At the rVV10 level, WMo3O12 (Pm) (+1.5% biaxial strain in the (001) plane) shows an electron effective mass m* of 1.17 m_0.